Calculated properties

Task: estimate the HSE result for a phosphorus-for-antimony substitution (P_{Sb}) in GaSb (charge state q = 0).
Answer: distance between P and its 4 nearest Ga neighbours 2.45 angstrom and P–Ga stretching force constant for the 4 nearest Ga neighbors 4.6 eV/Å²